compound  symmetry  case  theory  remark  magnetization M [μB/atom]
rock-salt thulium monoarsenide(110) surface  Fm3̄m  t_film = 6.1 Å  LDA  -  0.74
MnAu8Cu2  C2/m  -  LDA  -  0.37
NiMn  P2/m  -  r2SCAN  doubtful: it relaxed to a cell whose proportions differ from the given one's by over 8%  2.24
neodymium(III) bromide  Cmcm  freestanding sheet, N = 2 layers  LDA  -  0.75
Co₃Cu₂Al₂  R3m  -  r2SCAN  -  0.74
FeCo₂Pt  -  (100) slab, t ≈ 7 Å, outermost Fe atoms replaced with Ru  PBEsol  -  1.49
HfMnIrRh(110) surface  F4̄3m  t_film = 8.9 Å  LDA  -  1.06
iron disilicide  -  (110) slab, t ≈ 8 Å, outermost Fe atoms replaced with Cr  r2SCAN  -  0.66
MnAgCuAl  F4̄3m  -  r2SCAN  -  0.93
rock-salt plutonium bismuthide  -  -  PBEsol+SOC  not the ground state  2.38
LaFeSi₂(112̄0) surface  R3̄m  t_film = 7.8 Å  PBEsol  doubtful  0.18
Fe₆CoPd₅  Immm  -  r2SCAN  -  1.85